DFT results

Hg2ZrF6 (space group R3) was studied in r2SCAN, static, by perturbation theory, where its powder d$_{eff}$ in the static limit equals 6.14 pm/V and its static second-harmonic d coefficient for like polarizations in the most favorable direction equals 12.90 pm/V.
Rb2PtH3I3 (space group P31m) was studied in r2SCAN, static, by perturbation theory, where its powder d$_{eff}$ in the static limit equals 6.22 pm/V and its static second-harmonic d coefficient for like polarizations in the most favorable direction equals 12.42 pm/V.